Simulation summary

HSE06 run on ZnSnF6 (No. 148) finished: minimum optical phonon frequency ω_min at the Γ point (imaginary modes negative) = 81.03 1/cm
PET-OMAD-S+D3(BJ) (machine-learned potential) run on Al2ScGaN4 (No. 160) finished: minimum optical phonon frequency ω_min at the Γ point (imaginary modes negative) = 139.8 1/cm, mean κ_lat (T = 300 K) = 13.55 W/(m·K), in-plane (⊥ c) lattice thermal conductivity at 300 K = 16.08 W/(m·K), lattice thermal conductivity (κ_xx + κ_yy + κ_zz)/3 at 300 K with one isotope per element = 13.61 W/(m·K)
r²SCAN run on ordered HgSe0.2Te0.8 (No. 119) finished: minimum optical phonon frequency ω_min at the Γ point (imaginary modes negative) = 13.80 1/cm
PBEsol run on RhSn2 (No. 140), (001) plane strained biaxially by -1% finished: minimum optical phonon frequency ω_min at the Γ point (imaginary modes negative) = 97.57 1/cm
PET-OMAD-S (machine-learned potential) run on Pd3Zn (No. 221), (001) plane strained biaxially by +0.75% finished: minimum optical phonon frequency ω_min at the Γ point (imaginary modes negative) = 133.1 1/cm
MACE-MPA-0 (machine-learned potential) run on Sr2IrAuC (No. 123) finished: minimum optical phonon frequency ω_min at the Γ point (imaginary modes negative) = 28.74 1/cm
LDA run on Lu3Zr (No. 221) finished: minimum optical phonon frequency ω_min at the Γ point (imaginary modes negative) = 94.91 1/cm
HSE06 run on PtCoNi2Si2 (No. 99) (remark: doubtful: a missing or small moment may come from starting with too little spin, or none) finished: minimum optical phonon frequency ω_min at the Γ point (imaginary modes negative) = 110.2 1/cm
PET-OMAD-S (machine-learned potential) run on Zr2CdZn6 (P6/mmm) finished: minimum optical phonon frequency ω_min at the Γ point (imaginary modes negative) = 77.20 1/cm
PBEsol run on Cs2AuCl (No. 225) finished: minimum optical phonon frequency ω_min at the Γ point (imaginary modes negative) = 53.32 1/cm, mean high-frequency relative permittivity = 3.932, long-wavelength refractive index n_∞ averaged over polarisation directions = 1.983, double refraction (n_e − n_o) = 0.000
MACE-MPA-0 (machine-learned potential) run on Y2AgAuTe (No. 187), pressure: 3 GPa finished: minimum optical phonon frequency ω_min at the Γ point (imaginary modes negative) = 47.74 1/cm
PBEsol run on Rb2AlH5 (No. 123), at the lattice parameters of Cs2AlH5 finished: minimum optical phonon frequency ω_min at the Γ point (imaginary modes negative) = 53.34 1/cm, mean high-frequency relative permittivity = 3.003, long-wavelength refractive index n_∞ averaged over polarisation directions = 1.733, double refraction (n_e − n_o) = 0.144
PBEsol run on CaCo2SiGe (No. 107) finished: minimum optical phonon frequency ω_min at the Γ point (imaginary modes negative) = 181.6 1/cm, phonon-limited basal-plane resistivity at 300 K = 15.87 μΩ·cm, phonon-limited electrical resistivity ρ_c at 300 K = 9.338 μΩ·cm, electron-phonon interaction constant lambda = 0.173, mean free path of electrons at 300 K = 12.99 nm
PBEsol run on ScTe (No. 194), (0001) plane strained biaxially by +0.8% finished: minimum optical phonon frequency ω_min at the Γ point (imaginary modes negative) = 77.00 1/cm
PBEsol run on HfZr4 (Immm), +2% biaxial strain in the (010) plane, other dimensions held finished: minimum optical phonon frequency ω_min at the Γ point (imaginary modes negative) = 70.67 1/cm
r²SCAN run on ordered In0.75Al0.25P (No. 115) finished: minimum optical phonon frequency ω_min at the Γ point (imaginary modes negative) = 63.54 1/cm, mean κ_lat (T = 300 K) = 32.73 W/(m·K), in-plane (⊥ c) lattice thermal conductivity at 300 K = 36.15 W/(m·K), lattice thermal conductivity κ_L along c at 300 K = 25.87 W/(m·K), lattice thermal conductivity (κ_xx + κ_yy + κ_zz)/3 at 300 K with one isotope per element = 32.84 W/(m·K)
PBEsol run on Sr2PtH4 (No. 139) finished: minimum optical phonon frequency ω_min at the Γ point (imaginary modes negative) = 86.03 1/cm, long-wavelength refractive index n_∞ averaged over polarisation directions = 3.161
PBEsol run on CsK2BiF6 (No. 146), pressure: 3 GPa finished: minimum optical phonon frequency ω_min at the Γ point (imaginary modes negative) = 64.49 1/cm, mean high-frequency relative permittivity = 2.404, long-wavelength refractive index n_∞ averaged over polarisation directions = 1.550, double refraction (n_e − n_o) = -0.026
LDA run on Fe3Ge (No. 221), under uniaxial strain of -3% in the [111] direction finished: minimum optical phonon frequency ω_min at the Γ point (imaginary modes negative) = 162.8 1/cm
MACE-MPA-0 (machine-learned potential) run on ordered Sc0.4Ga0.6N (No. 44) finished: minimum optical phonon frequency ω_min at the Γ point (imaginary modes negative) = 91.23 1/cm
PBEsol run on SrMg2Cu (R3m) finished: minimum optical phonon frequency ω_min at the Γ point (imaginary modes negative) = 86.45 1/cm
MACE-MPA-0 (machine-learned potential) run on AuAlSe2 (No. 122) finished: minimum optical phonon frequency ω_min at the Γ point (imaginary modes negative) = -27.73 1/cm
r²SCAN run on In6P4SbAs (Cm), +1.5% biaxial strain in the (010) plane finished: minimum optical phonon frequency ω_min at the Γ point (imaginary modes negative) = 37.35 1/cm
HISS+SOC run on NbCu2 (No. 191) finished: minimum optical phonon frequency ω_min at the Γ point (imaginary modes negative) = 107.3 1/cm